The reaction Si-H + H2 → Si-H + H2 of one molecule with one Si-H bond in silicon-rich amorphous SiN:H containing 13 at.% hydrogen (modeled as Si52N56H16) (at one 1.49 Å bond picked for a low transition state, with the attacked Si bonded to 1 H, 2 N and 1 Si, and the leaving H to 1 Si) was studied in r²SCAN on r²SCAN+rVV10 geometries (remark: the same calculation in r2SCAN+rVV10 missed its lab check on reaction energies; the glass is a bond-switching model; an exchange, so it measures only a rearrangement of the glass), where its reaction energy E_rxn (w.r.t. the isolated molecule and bare glass, by-product outgassed, negative if downhill) equals 0.00 eV. Within HSE06-D3//r²SCAN+rVV10, hexafluoroacetylacetone (enol) adsorbed on α-cristobalite SiO2(101) with 4.9 F per nm² (coverage 0.61 × 10¹⁴ cm⁻², molecular state) (remark: not checked against measurements) is found to have an electronic adsorption energy ΔE_ads, exothermic negative of -0.45 eV. Vacancy-mediated migration of Zn in ditantalum carbide [P-3m1] (occupying the Ta lattice site, associated with a missing Ta atom) was studied in r²SCAN (remark: this method missed its lab check), where its diffusion activation energy at constant vacancy concentration equals 2.83 eV. ZrCl4 adsorbed on TiN(111), with a full layer of F in the places of the next N (coverage 1.08 per nm², reacted: split into ZrCl3 (on F) and Cl (on Ti), 1 Zr-Cl bond opened) was studied in r²SCAN+rVV10 (remark: not checked against measurements; an idealized termination; other products may be lower), where its energy change on reactive adsorption of the gas-phase molecule (negative if exothermic) equals -0.68 eV.